First-principles data

crystal	case	theory	remark	d_min(Cl-Cu) at the Cl solute [angstrom]	d_min(Cl-S) at the Cl solute [angstrom]	net atomic charge of the Cl solute (Bader) [e]	magnetic moment of the Cl solute (Hirshfeld) [Bohr magnetons]	Voronoi atomic volume of segregated Cl [Å³]
Cl at the coincidence interface of Cu(111) with two sheets of 2H-MoS2	most favorable segregation site, 1 solute per 1.04 nm², supercell with 19:12 surface cells, rotation angle 6.6°, in-plane strains in MoS2 of -0.2% and -0.2%	r²SCAN+rVV10	an idealized interface, with no sites tried inside the MoS2	2.56	3.05	-0.60	0.00	13.8